Calculated properties

Q: What does r2SCAN ΔSCF on r2SCAN+rVV10 geometries give for a surface Ta atom (bonded to H and 10 Ta; level with the adsorbate-free surface's top heavy atom; one of 2 alike) beside reacted H2O (split into OH (on Ta) and H (on Ta)) on adsorbate-free Ta(110) (adsorbate coverage of 0.81 per nm²) (remark: other products may be lower)?
A: The Ta 4f7/2 BE (vs. EF, one-point calibration to experiment) is 22.03 eV, the Ta 4f7/2 binding energy shift relative to the substrate peak is 0.46 eV, the initial-state contribution to the substrate-referenced tantalum 4f7/2 binding-energy shift is 0.57 eV and the final-state contribution to the Ta 4f7/2 core-level shift relative to the substrate peak is -0.11 eV.

Q: What does r2SCAN+rVV10 give for Hf(OEt)4 adsorbed on bare TiN(100) (molecular adsorbate, areal density 0.56 nm⁻²)?
A: The Q_Bader(adsorbate), net is -0.45 e and the Φ(with adsorbate) − Φ(without adsorbate) is -0.53 eV.

Q: What does rev-vdW-DF2 give for CH3CHOH adsorbed on Ni(111) (remark: this method missed its lab check)?
A: The formation energy relative to CH4(g), H2O(g) and H2(g) is 1.62 eV.

Q: What does ωB97M-V//r2SCAN+rVV10 give for NH(ads) on bare α-phase Al2O3(0001) (molecular adsorbate, areal density 0.73 nm⁻²) (remark: not checked against measurements)?
A: The E_slab+ads − E_slab − E_ads,free is -1.68 eV.

Q: What does r2SCAN give for the point defect Nb_{Hf} in tetragonal HfO2?
A: The d_min(Nb–O), q = -1 is 2.14 Å and the Nb displacement from the ideal lattice site, charge state -1 is 0.00 Å.

Task: estimate the PBEsol result for the band of the Mo-F stretch of F bonded to Mo and Ru (mixed with the skeletal bend at Ru bonded to F, Mo and 9 Ru; one mode per cell) at the reacting site after the step MoF6 → MoF5* + F* on bare Ru(0001) (1.0 nm² cell) (remark: such values missed their lab check in r2SCAN+rVV10; the product may have lower forms).
Answer: band position (harmonic approximation) 501 cm-1

Task: estimate the B3LYP-D4/C-PCM result for the aqueous cleavage of the Sn-O bond of Sn(CH3)(OH)2-OSn(OH)2CH3 (a cluster model of a tin-oxo resist) by H2SO4 (3 further explicit waters, etchant at 1 mol/L, its parts already together, a path on which the metal first binds the new group) (remark: this method missed its lab check; the metal has fewer neighbors than in many solids, so may react far more easily than its film; the metal may hold too few waters; ωB97M-V's barriers on metals are below measured ones; forms with a further bridge, which can be much lower, were left out).
Answer: increase in Gibbs energy at 25 °C across the pair of points setting the barrier in ωB97M-V 26.9 kJ mol⁻¹

Task: estimate the r2SCAN result for an O atom (bonded to 2 In and 1 Ga; 3.23 Å from the defect) at an O vacancy holding two H (charge +2; as one H on metal and a hydroxyl; the missing O was bonded to 2 In and 1 Zn; nearest metals In at 2.0 Å, In at 2.3 Å, Zn at 2.7 Å, Ga at 3.4 Å and Ga at 3.6 Å) in glassy InGaZnO4 (remark: such values missed their lab check; a learned potential made the glass; the structure isn't a minimum in HSE06).
Answer: ¹⁷O C_Q 3.74 MHz and EFG asymmetry parameter η 0.54

Q: What does PBEsol give for the band of the symmetric C-H stretch of CH3 bonded to N (2 modes per cell) at the reacting site after the step O-H* + O-Hf(NEtMe)3* → (O)2Hf(NEtMe)2* + HNEtMe (earlier: Hf(NEtMe)4 binds at O-H and loses NEtMe as HNEtMe) on amorphous SiO2 with a surface OH density of 4.1 nm⁻² (cell area 1.5 nm²) (remark: not checked against measurements; one small patch, and a learned potential made the glass; the product may have lower forms)?
A: The integrated IR absorption intensity per cell, polarised along the surface normal is 6.4 km/mol.

Q: What does ωB97M-V//ωB97X-D3(BJ) give for anion fragmentation (Sc(SH)2⁻ → Sc(SH) + SH⁻, gas phase) (remark: not checked against measurements; a ground state's spin is unsure; spin-contaminated)?
A: The fragmentation energy at 0 K is 2.93 eV.

Q: What does harmonic transition-state theory on r2SCAN+rVV10//rev-vdW-DF2 give for the reaction MoI* → Mo* + I* on Mo(321) (remark: the same calculation in rev-vdW-DF2 missed its lab check on barriers)?
A: The log10 k_fwd (s⁻¹) at 200 °C is 9.9, the log10 k_fwd (s⁻¹) at 300 °C is 10.3, the log10 k_fwd (s⁻¹) at 400 °C is 10.6 and the base-10 logarithm of the per-site reverse rate constant in s⁻¹ at 300 °C and unit coverages is 11.0.

Q: What does PBEsol give for magnesium- and zirconium-codoped wurtzite AlN, with 25% and 25% of cation sites occupied, respectively (fully relaxed, single Al24Mg12Zr12N48 SQS) (remark: the same calculation in r2SCAN+rVV10 missed its lab check)?
A: The kt² is 35.4 %.

Q: What does r2SCAN give for an O atom (bonded to 4 In; 3.70 Å from the defect) at interstitial H (charge -1; as H on metal; nearest metals In at 2.0 Å, In at 2.0 Å, Zn at 2.4 Å, Zn at 2.8 Å and In at 3.6 Å) in amorphous indium gallium zinc oxide with an atomic ratio of In:Ga:Zn = 5:1:3 (remark: such values missed their lab check; a learned potential made the glass; usually not the lowest form at this charge)?
A: The ¹⁷O C_Q is 2.60 MHz and the EFG asymmetry parameter η is 0.48.

Q: What does optB88-vdW//rev-vdW-DF2 give for CH3NCH2 on the mixed nickel/silicon-terminated NiSi (111) surface (remark: the same calculation in rev-vdW-DF2 missed its lab check)?
A: The chemisorption or physisorption energy (negative if bound) is -2.41 eV and the formation energy relative to CH4(g), NH3(g) and H2(g) is 0.64 eV.

Task: estimate the r2SCAN on HSE06 geometries result for the H_{i}–Ge_{Si} pair in beta-Si3N4 [No. 176] (charge 0, spin 1/2, about Cs symmetry, nucleus: N with 3 Si at 1.75 to 1.77 Å, 2.47 Å from the atom with the most spin) (remark: this charge is never the stable one; in a test radical the isotropic part was over 25% off the all-electron value).
Answer: isotropic part of the nitrogen-14 hyperfine tensor 10.1 MHz and nitrogen-14 anisotropic hyperfine parameter (A∥ − a)/2 4.62 MHz

Task: estimate the PBE0-D3(BJ)//ωB97X-D3(BJ) result for AlH3⁻ formation from gaseous AlH3(CO) by electron-induced dipolar dissociation with loss of CO⁺ (remark: not checked against measurements).
Answer: 0 K thermochemical threshold energy 14.01 eV

Task: estimate the ωB97X-D3(BJ) result for the transition state of the gas-phase abstraction Ni(EtCp)2 + H → Ni(cyclo[C(CHCH3)CHCHCHCH])(EtCp) + H2 (reaction path with 2S+1 = 2).
Answer: magnitude of the imaginary vibrational frequency 1258 cm-1, Ni–H distance for the extra bond between the two reactants 1.47 Å, Ni-H MBO (additional reactant–reactant bond) 0.71, Hirshfeld charge of the first reactant fragment 0.02 e and excess of spin-up over spin-down electrons on the first reactant's atoms 1.00

Q: What does rev-vdW-DF2 give for the band of the O-H stretch of weakly hydrogen-bonded OH bonded to three Mg and Mo (2 modes per cell) at the reacting site after the step O-H* + MoO2Cl2 → O-MoO2Cl* + HCl on hydroxylated MgO(111), with 13.1 bridging OH per nm² (cell area 0.9 nm²) (remark: the product may have lower forms)?
A: The bond length averaged over the stretching bonds is 0.974 Å.

Q: What does HSE06 + transition-state theory with a kT/h prefactor give for a Si dangling bond (backed by three Si) near the interface of HfO2/SiO2 on Si(001) (0.6 Å into the Si from interface 4, the lower (001) face of Si against SiO2, total charge 0, reaction: Si• + H2 → Si-H + H) (remark: one path at one site in one model; the released atom ends up bonded, not free; an end point may not be fully relaxed; more than one step, with one saddle converged; this method missed its lab check)?
A: The log10(k_forward [s⁻¹]), ZPE included, at 125 °C is 1.8 and the log10(k_forward [s⁻¹]), ZPE included, at 400 °C is 6.6.

Q: What does HSE06 + one-dimensional multiphonon theory give for the point defect Mn_{i} in zinc-blende Si0.5Ge0.5 [No. 216] (ordered compound, not a random alloy, M_tot(q = +2) = 5 μB, M_tot(q = +1) = 4 μB) (remark: the carrier changes its orbital on the way; from an extrapolated curve; other routes probably dominate; such values missed their lab check badly, and real capture can be far faster)?
A: The direct multiphonon electron capture cross-section at 300 K, charge state +2 is 2.1e-24 cm², the direct multiphonon electron capture cross-section at 450 K, charge state +2 is 6.9e-22 cm² and the nonradiative electron capture coefficient at 300 K, direct multiphonon emission, for a center initially in charge state +2 is 4.3e-17 cm³/s.

Task: estimate the PBEsol on rescaled r2SCAN geometries result for an unsupported (111) film with a thickness of 0.61 nm, made of CoSi2 (cobalt silicide) [No. 225] (atomic layers: 6, termination: Si on Co (both surfaces), as-cut outer layer spacing: 0.77 Å) (remark: not checked against measurements).
Answer: energy per atom relative to the bulk crystal at 0 K 0.420 eV/atom and energy relative to bulk, normalised to the nominal surface area (T = 0 K) 1.65 J/m²

Task: estimate the r2SCAN+rVV10 result for Si-doped monoclinic HfO2 (P21/c) with 18.8% of cation sites substituted (fully relaxed, single Hf26Si6O64 SQS) (remark: the monoclinic phase is strongly distorted).
Answer: mean Born dynamical charge of Si 4.16 e, mean Born dynamical charge of Hf 5.08 e and mean Born dynamical charge of O -2.45 e

Q: What does scalar-relativistic LDA give for an isolated pair of neutral F and Na atoms (lowest electronic state found, relative to the separate atoms) (remark: not checked against measurements)?
A: The energy relative to the separated atoms at R = 0.35 Å is 715.3 eV, the energy relative to the separated atoms at R = 0.4 Å is 499.8 eV, the energy relative to the separated atoms at R = 0.45 Å is 355.7 eV, the energy relative to the separated atoms at R = 0.5 Å is 257.7 eV, the energy relative to the separated atoms at R = 0.6 Å is 142.9 eV and the energy relative to the separated atoms at R = 0.7 Å is 85.80 eV.

Q: What does PBE0-D3(BJ)//ωB97X-D3(BJ) give for the gas-phase dissociative electron attachment e⁻ + AlH2(NEt2) → AlH(NEt2)⁻ + H (remark: not checked against measurements)?
A: The 0 K thermochemical threshold energy is 2.43 eV.

Task: estimate the HSE06 result for the point defect H_{i} in GaAs (gallium arsenide) (charge state -1) (remark: from a small supercell, whose images affect the defect strongly).
Answer: on-site IFC of H (softest axis) 2.1 eV/Å², on-site force constant of H along the intermediate principal axis 2.1 eV/Å² and maximum principal value of the onsite force-constant tensor Φii of the hydrogen atom 8.2 eV/Å²

Q: What does r2SCAN give for an O atom (bonded to 1 Ga and 2 Zn; 3.18 Å from the defect) at interstitial H (charge -1; as a hydroxyl; nearest metals Zn at 2.4 Å, Ga at 2.4 Å, Zn at 2.6 Å, Ga at 2.9 Å and Zn at 3.2 Å) in amorphous indium gallium zinc oxide with an atomic ratio of In:Ga:Zn = 1:3:6 (remark: not checked against measurements; a learned potential made the glass; it may ionize in a larger cell; metals trap two of the electrons, and in HSE06 such forms are almost never as stable as charge +1; without the cell's charged background, about 0.2 eV higher per unit of positive charge; with the core hole its sign may differ)?
A: The initial-state contribution to the O 1s binding energy shift from the average over O atoms in the defect-free film is -0.20 eV and the O 1s BE shift (initial state only, same atom, defective minus pristine) is -0.25 eV.

Task: estimate the RPBE//rev-vdW-DF2 result for an adlayer of TiCp on Al-terminated Al3Ti(110) (surface cell area 1.87 nm²) (remark: not checked against measurements).
Answer: mean formation energy per adsorbate at 0.5 per nm², against Ti(s), CH4(g) and H2(g) 4.95 eV, mean formation energy per adsorbate at 1.1 per nm², against Ti(s), CH4(g) and H2(g) 5.12 eV, mean formation energy per adsorbate at 2.1 per nm², against Ti(s), CH4(g) and H2(g) 5.16 eV, mean formation energy per adsorbate at 2.7 per nm², against Ti(s), CH4(g) and H2(g) 5.31 eV and mean formation energy per adsorbate at 3.2 per nm², against Ti(s), CH4(g) and H2(g) 5.51 eV

Task: estimate the r2SCAN result for a Hf atom (bonded to 5 O at 1.99 to 2.13 Å; 2.1 Å from the defect's centre; 3.1 Å into the monoclinic HfO2(010) from the electrode's outer plane) at an O vacancy (1.6 Å into the monoclinic HfO2(010) from the electrode's outer plane) in a stack of TiN(001)/m-HfO2(010)/TiN(001) (+7.5 O/nm²) (remark: one small model of the interface; a lower structure may be missing).
Answer: ground-state net Bader charge on the hafnium atom 2.65 e and increase in electron population on the core-hole atom from states within about 1 eV of the Fermi energy 0.40

Q: What does PBEsol give for β-ZrSi [No. 63] (remark: not checked against measurements)?
A: The combined area of the spin-up and spin-down Fermi surfaces is 13.5 Å⁻², the Fermi velocity averaged over the Fermi surface is 6.17 ×10⁵ m/s and the density of states at the Fermi level is 0.250 states/(eV atom).

Task: estimate the HSE06 result for the V_{N}–Fe_{Ga} pair in GaN (gallium nitride) (charge 0, spin 2, about Cs symmetry, nucleus: Ga with 3 N at 1.94 to 1.96 Å, 3.05 Å from the atom with the most spin, mean of 2 alike).
Answer: ⁶⁹Ga quadrupolar coupling constant CQ 34.6 MHz, EFG asymmetry parameter η 0.19, Voronoi atomic spin population ρ -0.007 electrons, local s-channel spin population (PAW-sphere projection) -0.001 electrons and local p-channel spin population (PAW-sphere projection) -0.004 electrons

Q: What does PBEsol give for C at the Σ11 (113)[1-10] symmetric tilt grain boundary in fcc Cu (1.18 solutes per nm² of boundary) (remark: the same calculation in r2SCAN missed its lab check)?
A: The energy change on moving the solute from its most stable bulk Cu site to the most stable segregation site (negative if bound) is -0.79 eV.

Q: What does rev-vdW-DF2//r2SCAN+rVV10 give for the reaction Sn(OCH3)* + CH3OH(g) → Sn(OCH3)2* + H* (on O) at a top Sn atom (originally bonded to 5 O) on bare rutile SnO2(110) (1.29 nm² cell) (remark: not checked against measurements; a state may be metastable; sensitive to the slab's thickness)?
A: The reaction energy of the ligand's uptake is -0.12 eV.